First-principles data

RuNiGe4 (R-3m), (11-20) surface, 4.1 Å film by PBEsol → vacuum work function 4.55 eV
bcc Ta(001) surface, 4.9 Å thin film by r²SCAN → vacuum work function 3.74 eV [measured: work function 4.15 eV (single crystal, (001) face)]
Pt2Bi3Sb(0001) surface (R-3, No. 148), 7.9 Å thin film by r²SCAN → vacuum work function 4.17 eV
CoNiCu2(110) surface (Pmmm, No. 47), 8.1 Å thin film by PBEsol → vacuum work function 5.05 eV
Co3Ge2(11-20) surface (P-6m2, No. 187), 7.7 Å thin film by PBE → vacuum work function 4.80 eV
Mo3Ag2(100) surface (C2/m, No. 12), 13.6 Å thin film by rev-vdW-DF2 → vacuum work function 4.39 eV
LiSc2Ga2 (P4/mbm), (100) surface, 13.7 Å film by LDA → vacuum work function 3.70 eV
B1 ZrN(001) surface, 6.8 Å thin film by rVV10 → vacuum work function 2.63 eV [measured: ZrN (Fm-3m): work function 3.9 eV]
IrPtSi2(010) surface (P21/m, No. 11), 7.1 Å thin film by SCAN → vacuum work function 5.01 eV
fluorite-type AuGa2(111) surface, 3.6 Å thin film by PBE+D3(BJ) → vacuum work function 4.20 eV
HfTaSe4, Cl substituting for Se (next to 1 Hf and 2 Ta) in a sheet, 6.25% Cl by PBEsol → vacuum work function 4.91 eV
LaRu2P2(100) surface (I4/mmm, No. 139), 8.1 Å thin film by PBE → vacuum work function 4.08 eV
Ti4CN3(110) surface (P4/mmm, No. 123), 10.6 Å thin film by PBEsol → vacuum work function 3.20 eV
PdAuSn8(010) surface (C222, No. 21), 11.6 Å thin film by PBEsol → vacuum work function 4.10 eV
MoCoNiCu(100) surface (I-4m2, No. 119), 5.4 Å thin film by PBE → vacuum work function 4.63 eV
Ir2NiSi6(100) surface (I4/mmm, No. 139), 5.9 Å thin film by vdW-DF-cx → vacuum work function 4.79 eV
epsilon-Au3In(100) surface, 4.7 Å thin film by PBEsol → vacuum work function 4.75 eV
Mn3Si(110) surface (Fm-3m, No. 225), 8.0 Å thin film by PBE → vacuum work function 4.61 eV
rutile IrO2(100) surface, 4.5 Å thin film by PBE → vacuum work function 5.99 eV
FeCo2(0001) surface (P-3m1, No. 164), 12.3 Å thin film by LDA → vacuum work function 5.30 eV
Hf2ZrSnSe8, sheet by PBEsol → vacuum work function 5.66 eV
HfTi5N6(100) surface (C2/m, No. 12), 6.5 Å thin film by r²SCAN → vacuum work function 2.79 eV
NbC, (0001) film, about 9 Å thick, with In for the outermost Nb by PBE → vacuum work function 3.65 eV
Cu2GaAl2 (P3m1), (11-20) surface, 8.2 Å film by PBEsol → vacuum work function 4.52 eV
Sn (Fm-3m), (110) surface, 5.1 Å film by LDA → vacuum work function 4.29 eV [measured: Sn (I41/amd): work function 4.38 eV (average of many determinations)]
Au3Cd2(001) surface (C2/m, No. 12), 14.2 Å thin film by PBEsol → vacuum work function 4.47 eV
SrB6 (Pm-3m), (110) surface, 8.9 Å film by SCAN → vacuum work function 4.95 eV [measured: SrB6 (Pm-3m): work function 2.7 eV (effective Richardson value, thermionic emission)]
CoAl, (110) film, ~10 Å thick, outermost Al replaced by Ti by PBE → vacuum work function 4.67 eV
Cu3Ni(111) surface (Pm-3m, No. 221), 8.2 Å thin film by r²SCAN → vacuum work function 4.86 eV
Mn2CoNi(110) surface (P4/mmm, No. 123), 4.0 Å thin film by LDA → vacuum work function 4.37 eV
TiPtSi(010) surface (Pnma, No. 62), 7.6 Å thin film by PBEsol → vacuum work function 4.73 eV
Ge2MoCrTe6 (R3, No. 146), sheet, 2 ML by PBE → vacuum work function 4.81 eV